Calculated properties

DFT (r2SCAN) predicts that the (001) surface of CoCrSi2 (P21) (9.0 Å film) (remark: doubtful: it includes the strain energy of another functional's geometry) has a surface energy per unit area of 1.91 J m⁻².